YSbV2O8 in I-4m2 / rev-vdW-DF2+U / electron effective mass m* 1.69 m_e
dilithium metasilicate in Cc / PBEsol / electron effective mass m* 0.54 m_e
ordered Ba0.5Sr0.5PbO2 in Cmmm / PBEsol (remark: doubtful) / electron effective mass m* 0.12 m_e
K2SeSO5 in P1 / r2SCAN+rVV10 (remark: doubtful) / electron effective mass m* 3.18 m_e
Rb2AuBr in R-3m / TPSS / electron effective mass m* 0.44 m_e
ordered In0.5Ga0.5SbO4 in P-1 / HSE12s / electron effective mass m* 0.28 m_e
SbSO3F in P21/m / PBEsol / electron effective mass m* 0.92 m_e
Al3GaS4Te2 in Cm / PBEsol / electron effective mass m* 0.34 m_e
B2Al2P3As in P3m1 / MN12-L / electron effective mass m* 0.28 m_e
Ag2AlF5 in Immm / r2SCAN+D3(BJ)-ATM / electron effective mass m* 0.57 m_e
Zn3SeTeS in Cc / r2SCAN / electron effective mass m* 0.14 m_e
Sr2GeN2F2 in P-3m1 / r2SCAN+D3(BJ) / electron effective mass m* 0.68 m_e